Simulation summary

MnRu4FeGa2 (P4/mmm, tetragonal), Zn incorporated on the Ga sublattice (site 1 of 2), substitution level 1/8 | r²SCAN | density of states within about 0.4 eV of the Fermi level 0.617 states/eV per atom | net spin moment of the cell 20.82 μB | largest spin moment on one atom 3.058 μB